Calculations on (100) cleavage through a layer of substitutional As on Fe sites in cubic Fe (Im-3m) (3.22 As atoms/nm² (1 per 4 primitive surface cells), charge-neutral supercell, cleaved between atomic layers 1.39 Å apart) with DFT (PBEsol) yield a largest local moment μ_max for a cleavage gap opened by 0.25 Å without relaxation of 2.46 μ_B, a largest local moment μ_max for a cleavage gap opened by 0.45 Å without relaxation of 2.56 μ_B, a largest local moment μ_max for a cleavage gap opened by 0.59 Å without relaxation of 2.60 μ_B, a largest local moment μ_max for a cleavage gap opened by 0.65 Å without relaxation of 2.61 μ_B, a largest local moment μ_max for a cleavage gap opened by 0.9 Å without relaxation of 2.65 μ_B and a largest local moment μ_max for a cleavage gap opened by 1.4 Å without relaxation of 2.79 μ_B. Calculations on a freestanding [0001]-oriented nanowire, 0.79 nm in diameter, of trigonal Ta2N (P-3m1) (modeled as a periodic Ta12N6 cell of 18 atoms) with PBEsol on rescaled r2SCAN geometries yield a maximum atomic magnetic moment of 0.12 μ_B, a minimum local magnetic moment (negative if antiparallel to the largest) of -0.03 μ_B and a net magnetic moment per 18-atom cell (sum of atomic moments) of 0.57 μ_B. With PBEsol on rescaled r2SCAN geometries, we obtain for a free-standing 0.21 nm thick (100) film of W2N (I41/amd) (1 atomic layer) a maximum atomic magnetic moment of 1.12 μ_B, a minimum local magnetic moment (negative if antiparallel to the largest) of -1.12 μ_B and a net magnetic moment per 6-atom cell (sum of atomic moments) of 0.00 μ_B. Calculations on cleavage on the (100) plane of InP (F-43m) (cut between atomic planes 1.48 Å apart, with P outermost on one side and In on the other) with DFT (r2SCAN) (remark: may depend on the slab's thickness) yield a largest site magnetic moment with the two halves moved rigidly far apart of 0.31 μ_B. With DFT (r2SCAN), we obtain for a free-standing 4.1 nm thick (001) film of TaAs (I41md) (28 atomic layers, unlike faces with the top one Ta-terminated) (remark: the relaxation wasn't fully converged; magnetic here, unlike the bulk, perhaps spuriously; its moments are unsure) a maximum atomic magnetic moment of 0.80 μ_B, a minimum local magnetic moment (negative if antiparallel to the largest) of -0.03 μ_B and a net magnetic moment per 28-atom cell (sum of atomic moments) of 0.83 μ_B. With DFT (r2SCAN), we obtain for a freestanding (110) thin film (t = 0.44 nm) of tetragonal Ru2Al3 (I4/mmm) (thickness of 2 atomic planes) (remark: magnetic here, unlike the bulk, perhaps spuriously; functionals differ widely on its moments) a maximum atomic magnetic moment of 0.37 μ_B, a minimum local magnetic moment (negative if antiparallel to the largest) of -0.01 μ_B and a net magnetic moment per 10-atom cell (sum of atomic moments) of 1.46 μ_B. Calculations on brittle cleavage parallel to the (210) crystallographic plane of cubic ZrN (Fm-3m) (cleaved between atomic layers 1.03 Å apart, each surface terminated by both Zr and N) with DFT (r2SCAN) (remark: r2SCAN probably overstates the clean faces' magnetism) yield a largest local moment μ_max for a cleavage gap opened by 1.9 Å without relaxation of 0.11 μ_B, a largest local moment μ_max for a cleavage gap opened by 2.6 Å without relaxation of 0.13 μ_B, a largest local moment μ_max for a cleavage gap opened by 3.6 Å without relaxation of 0.13 μ_B and a largest site magnetic moment with the two halves moved rigidly far apart of 0.12 μ_B. With DFT (r2SCAN), we obtain for a freestanding [110]-oriented nanowire, 0.79 nm in diameter, of tetragonal Al3Zr (I4/mmm) (Strukturbericht D0₂₃, 16 atoms per translational repeat, stoichiometry Al12Zr4) (remark: magnetic here, unlike the bulk, perhaps spuriously; another spin state competes) a maximum atomic magnetic moment of 0.08 μ_B, a minimum local magnetic moment (negative if antiparallel to the largest) of 0.00 μ_B and a net magnetic moment per 16-atom cell (sum of atomic moments) of 0.32 μ_B. With RPBE on rescaled PBEsol geometries, we obtain for a freestanding (100) thin film (t = 0.52 nm) of cubic Ni (Fm-3m) (thickness of 3 atomic planes) a maximum atomic magnetic moment of 0.74 μ_B, a minimum local magnetic moment (negative if antiparallel to the largest) of 0.66 μ_B and a net magnetic moment per 3-atom cell (sum of atomic moments) of 2.14 μ_B.